{"formula": "monoclinic rubidium sodium neptunium chloride RbNaNpCl₅", "sg": "C2/c", "xc": "r²SCAN+U", "E_hull [meV atom⁻¹]": 71, "density ρ [g/cm^3]": 3.16}
{"formula": "Cs3Np3ZrS8", "sg": "R-3m", "xc": "r²SCAN+rVV10", "site-resolved magnetic moment (Np) [μB]": 3.60, "site-resolved magnetic moment (Zr) [μB]": 0.09}
{"formula": "NH4CdCl3-type SrHfSe₃", "xc": "r²SCAN+rVV10", "cell volume per atom [Å³/atom]": 26.1}
{"formula": "Fe2AsSe3", "sg": "Pm", "xc": "hybrid DFT (HSE06)", "theoretical band-gap energy [eV]": 0.29}
{"formula": "orthorhombic intermetallic La₃Ag₂Zn₃", "sg": "Cmcm", "xc": "DFT (r2SCAN)", "mean net atomic charge of La from Bader analysis [e]": 1.29, "mean net atomic charge of Ag from Bader analysis [e]": -0.96, "mean net atomic charge of Zn from Bader analysis [e]": -0.66}
{"formula": "tetragonal GdC₂", "xc": "DFT (r2SCAN)", "absorption cross section per particle volume (C_abs/V) for a small sphere immersed in water, 400 to 700 nm [μm²/μm³]": 66, "absorption cross section per particle volume (C_abs/V) for a small sphere immersed in water, 700 to 1350 nm [μm²/μm³]": 6.3}
{"formula": "HfNb3Cr8", "sg": "P3m1", "xc": "DFT (r2SCAN)", "stiffness coefficient c11 [GPa]": 340, "stiffness coefficient c12 [GPa]": 180, "stiffness coefficient c13 [GPa]": 151, "stiffness coefficient c33 [GPa]": 290, "stiffness coefficient c44 [GPa]": 40.1, "stiffness coefficient c14 [GPa]": -0.2}
{"formula": "HfPd2Pt", "sg": "Cmcm", "xc": "DFT (r2SCAN)", "dNN(Pd–Pd) [angstrom]": 2.78, "Pd–Pt nearest-neighbor distance [angstrom]": 2.79, "Hf–Pt nearest-neighbor distance [angstrom]": 2.81}
{"formula": "orthorhombic intermetallic YFeRu", "sg": "Imma", "xc": "DFT (r2SCAN)", "formation energy from the elements [eV atom⁻¹]": -0.21}
{"formula": "TaNb2AlB8", "sg": "P6/mmm", "xc": "DFT (r2SCAN)", "average Bader volume of Ta [Å3]": 11.2, "average Bader volume of Nb [Å3]": 11.7, "average Bader volume of Al [Å3]": 4.3, "average Bader volume of B [Å3]": 8.7}
{"formula": "orthorhombic yttrium copper silicide YCuSi₂", "sg": "Cmcm", "xc": "DFT (r2SCAN)", "K0 [GPa]": 114}
{"formula": "RbAgAu2S2", "sg": "C2/m", "xc": "r²SCAN+rVV10 shifted to the HSE06 gap", "RI at 589 nm (10° from the c axis)": 2.46, "index of refraction at 589 nm approximately perpendicular to the bc-plane": 2.64, "refractive index nb at 589 nm": 2.80}
{"formula": "C2H14CuF8N2O4V2", "sg": "P-1", "xc": "r²SCAN+U+rVV10", "stiffness coefficient c11 [GPa]": 80.5, "stiffness coefficient c12 [GPa]": 38.8, "stiffness coefficient c13 [GPa]": 28.9, "stiffness coefficient c22 [GPa]": 65.1, "stiffness coefficient c23 [GPa]": 22.6, "stiffness coefficient c33 [GPa]": 63.5}
{"formula": "tetragonal SmYO₂Br₂", "sg": "P4mm", "xc": "r²SCAN+rVV10 shifted to the HSE06 gap", "RI at 589 nm (polarization ⊥ c)": 2.07, "refractive index nc at 589 nm": 1.98}
{"formula": "monoclinic calcium magnesium manganese selenide Ca₂MgMnSe₄", "sg": "P2/m", "xc": "DFT (r2SCAN)", "stiffness coefficient c44 [GPa]": 35.1, "stiffness coefficient c55 [GPa]": 36.7, "stiffness coefficient c66 [GPa]": 36.9, "stiffness coefficient c15 [GPa]": -1.2, "stiffness coefficient c25 [GPa]": 0.2, "stiffness coefficient c35 [GPa]": 1.2}
{"formula": "monoclinic barium palladium scandium telluride BaPdScTe₃", "sg": "P2₁/m", "xc": "r²SCAN+rVV10", "5s orbital population per Te atom (occupied states)": 1.8, "Te 5s-band center vs. EF (occupied states) [eV]": -11.00, "5p orbital population per Te atom (occupied states)": 4.8, "Te 5p-band center vs. EF (occupied states) [eV]": -2.61}